Q: What does DFT-PBEsol give for HfZr<sub>2</sub>Nb<sub>2</sub>N<sub>5</sub> in Immm (under biaxial strain of +1% in the (001) plane)?
A: The calculated band gap E<sub>g</sub> is 0.00 eV.

Task: estimate the vdW-DF-cx result for HfZr3Si4 in Pm (+3.6% shear strain between [100] and [010]).
Answer: calculated band gap E<sub>g</sub> 0.00 eV